Ag₃CuIn₈ [C222, #21], uniaxial strain ∥ [100]: -2.4% | LAK | near-Fermi-level density of states (DOS, window half-width ≈ 0.4 eV) 0.323 states/eV per atom
NbSSe [P-3m1, #164], P-3m1-ordered, unlike-pair fraction 15% | DFT-LDA (remark: doubtful) | near-Fermi-level density of states (DOS, window half-width ≈ 0.4 eV) 0.708 states/eV per atom
TiMo₃Se₃Te₅ [P3m1, #156] | SCAN | near-Fermi-level density of states (DOS, window half-width ≈ 0.4 eV) 0.277 states/eV per atom
Ta₃AlC₂ [P6₃/mmc, #194] | PBEsol+SOC | near-Fermi-level density of states (DOS, window half-width ≈ 0.4 eV) 0.212 states/eV per atom
Zr10Al3P3 [P-62m] | DFT (PBE) | near-Fermi-level density of states (DOS, window half-width ≈ 0.4 eV) 0.599 states/eV per atom
TaW₂MoS₈ [P3m1, #156] | GFN1-xTB (tight binding) (remark: doubtful: it relaxed to a cell whose proportions differ from the given one's by over 8%) | near-Fermi-level density of states (DOS, window half-width ≈ 0.4 eV) 0.243 states/eV per atom | isotropic shear modulus μ (Hill approximation) 27.15 GPa | polycrystalline Young's modulus (Hill) 70.72 GPa | c11 176.4 GPa | c12 42.85 GPa | c13 13.35 GPa
MnFePtCo [Pmmm, #47], +0.5% biaxial strain parallel to (100) | DFT (PBEsol) | near-Fermi-level density of states (DOS, window half-width ≈ 0.4 eV) 1.148 states/eV per atom | maximum local spin moment 2.739 μ_B
TiVO₄ [I4₁md, #109], +2.25% biaxial strain parallel to (001) | DFT (PBE) | near-Fermi-level density of states (DOS, window half-width ≈ 0.4 eV) 0.338 states/eV per atom | spin polarisation of the electronic states near the Fermi level 92.71 % | maximum local spin moment 0.750 μ_B
In₆GaP₅As₂ [I4mm, #107], +2.4% biaxial strain parallel to (001) | WC (remark: doubtful: the average over energy may be far from the value at the Fermi level itself, and can even change the other way) | near-Fermi-level density of states (DOS, window half-width ≈ 0.4 eV) 0.476 states/eV per atom
WTiV₂O₈ [C2/m, #12] | r²SCAN+rVV10 | near-Fermi-level density of states (DOS, window half-width ≈ 0.4 eV) 0.387 states/eV per atom | spin polarisation of the electronic states near the Fermi level 86.73 % | maximum local spin moment 1.623 μ_B
thallium nickelate [R3c, #161] | WC | near-Fermi-level density of states (DOS, window half-width ≈ 0.4 eV) 0.391 states/eV per atom | spin polarisation of the electronic states near the Fermi level -4.83 % | maximum local spin moment 0.364 μ_B
TaWMo₂Se₈ [Cm, #8], uniaxial strain ∥ [010]: +0.75% | DFT-LDA (remark: doubtful) | near-Fermi-level density of states (DOS, window half-width ≈ 0.4 eV) 0.267 states/eV per atom